amorphous In2O3, O atom (bonded to 4 In; 3.93 Å from the defect) at interstitial H (charge -1; as a hydroxyl; nearest metals In at 2.6 Å, In at 2.7 Å, In at 2.8 Å, In at 2.9 Å and In at 3.0 Å)
functional: DFT (r2SCAN)
remark: not checked against measurements; a learned potential made the glass; metals trap two of the electrons, and in HSE06 such forms are almost never as stable as charge +1; includes a lasting rearrangement of the glass; without the cell's charged background, about 0.2 eV higher per unit of positive charge; with the core hole its sign may differ
O 1s binding energy shift in the initial-state approximation, relative to the O mean in the pristine film: -0.09 eV
initial-state ΔBE(O 1s) vs. the same atom without the defect: 0.09 eV

amorphous 1:3:2 indium-gallium-zinc oxide, O atom (bonded to 2 Ga and 1 Zn at 1.81 to 2.07 Å) (the lower in coupling of 2 such), melt-quench model no. 7, without defects
functional: DFT (r2SCAN)
remark: such values missed their lab check; a learned potential made the glass
¹⁷O quadrupole coupling C_Q (eQV_zz/h): 3.94 MHz
EFG asymmetry parameter η: 0.32

reaction Al(CH3CH(CH2)CH3)* + H* → Al* + CH3CH(CH3)CH3* on Al-terminated θ-CuAl2(001)
functional: harmonic transition-state theory on RPBE//rev-vdW-DF2
log10 of the reverse reaction rate per site in s⁻¹ at unit coverages and 300 °C: -3.9

a-InGaZnO4 (low density, 5.24 g/cc), O atom (bonded to 1 In, 1 Ga and 1 Zn; 3.10 Å from the defect) at interstitial H (charge -1; as H on metal; nearest metals Ga at 1.6 Å, In at 2.0 Å, Ga at 2.9 Å, Ga at 3.1 Å and Ga at 3.1 Å)
functional: DFT (r2SCAN)
remark: not checked against measurements; a learned potential made the glass; usually not the lowest form at this charge; without the cell's charged background, about 0.2 eV higher per unit of positive charge; with the core hole its sign may differ
O 1s binding energy shift in the initial-state approximation, relative to the O mean in the pristine film: -0.10 eV
initial-state ΔBE(O 1s) vs. the same atom without the defect: 0.06 eV

bare Cu(111), N atom (in C2H6N; bonded to 2 C, and to 2 Cu of the surface) of the adsorbed product of the step SiMe3(NMe2) → SiMe3* + NMe2*, coverage 1.14 per nm²
functional: r²SCAN+rVV10
remark: the product may have lower forms
minimum bond distance r_min(N–C): 1.46 Å
longest N–C bond: 1.47 Å
shortest N(adsorbate)–Cu(surface) bond length: 2.01 Å
maximum bond length r_max(N–Cu_surf): 2.02 Å
z coordinate relative to the highest non-hydrogen atom of the slab without adsorbate: 1.7 Å

amorphous In-Zn mixed oxide with a molar In-to-Zn ratio of 1:2, O atom (bonded to 2 In and 1 Zn; 3.52 Å from the defect) at an O vacancy holding two H (charge 0; as two H on metals; the missing O was bonded to 2 In and 2 Zn; nearest metals Zn at 1.9 Å, In at 2.1 Å, In at 2.2 Å, Zn at 3.0 Å and Zn at 3.3 Å)
functional: DFT (r2SCAN)
remark: such values missed their lab check; a learned potential made the glass
¹⁷O quadrupole coupling C_Q (eQV_zz/h): 4.19 MHz
EFG asymmetry parameter η: 0.18

Zr3NiO (Cmcm, no. 63), r2SCAN cell and atomic positions, with b > c > a
functional: LAK + Boltzmann transport with a constant mean free path
remark: the same calculation in r2SCAN missed its lab check
295 K Hall concentration (unsigned, from the mean Hall coefficient): 4.43 ×10²² cm⁻³
carrier Hall mobility normalised to a mean free path of 1 nm at 295 K: 0.880 cm²/Vs

baddeleyite (zirconium dioxide), N–H defect pair (N_O–H_i), charge -1, spin 1/2, on the O site with 3 Zr at a mean 2.09 Å, about C1 symmetry, nucleus: Zr with 6 O at 2.13 to 2.28 Å, 1 N at 2.17 Å and 1 H at 2.41 Å, with the most spin
functional: PBEsol on HSE06 geometries
remark: hardly checked against measurements for such a metal; this charge is never the stable one; the orbital term is left out, and may be large; the isotropic part lacks core polarization
⁹¹Zr dipolar hyperfine term T (A∥ = a_iso + 2T): -6.86 MHz

bond scission of adsorbed SiH3N(CH3)2 that gives SiH2N(CH3)2* and H* on tungsten (110)
functional: r²SCAN+rVV10//rev-vdW-DF2
remark: the same calculation in rev-vdW-DF2 missed its lab check; it probably has a faster way to split
activation energy from the adsorbed reactant: 0.08 eV
transition-state level on the energy profile, with the gas-phase reactant as zero: -3.69 eV

the gas-phase dissociative ionization e⁻ + AlCl(NH2) → AlCl + NH2⁺ + 2 e⁻
functional: r²SCAN-D4//ωB97X-D3(BJ)
remark: not checked against measurements
thermochemical threshold Eth(0 K): 13.73 eV

CoCl2/CoAl(110) with mixed Al/Co termination
functional: r²SCAN+rVV10//rev-vdW-DF2
remark: the same calculation in rev-vdW-DF2 missed its lab check; the energy of spin polarization is rev-vdW-DF2's; the slab's lower magnetic state isn't used
binding energy to the surface (negative if bound): -2.42 eV
formation energy relative to Co(s), HCl(g) and H2(g): -1.51 eV

monolayer of GeS isostructural with SnS, uniaxial strain ε = +4% (armchair), other in-plane axis fixed, optimized from a polar initial guess
functional: r²SCAN+rVV10
remark: not checked against measurements
armchair component of the 2D stress (tension taken as positive): 0.66 N/m
zigzag 2D stress σ_zig (positive = tensile): 0.64 N/m